Calculated properties

DFT-HSE06 run on KOCN (R3m) finished: calculated Eg^dir = 6.05 eV
DD-r2SCANH with spin-orbit coupling run on K2NiF4-type Rb2MgF4 (I4/mmm, No. 139) finished: difference between the lowest direct and fundamental band gaps (E_dir − Eg) in DD-r2SCANH = 0.09 eV
an independent-particle absorption spectrum (r2SCAN+rVV10, shifted to HSE06's gap) run on monoclinic GaAl2AsSe3 (Cm, No. 8) finished: refractive-index anisotropy at 589 nm = 0.098, real refractive index (589 nm) = 2.78, calculated optical absorption edge minus bandgap = 0.53 eV
r2SCAN+rVV10 run on tetragonal YCuSb2 (P4/nmm, No. 129) finished: solar-weighted absorptance of a planar surface = 45 %, −Re(ε)/Im(ε) at a wavelength of 633 nm = 0.00, reflectivity R(λ = 633 nm) = 50 %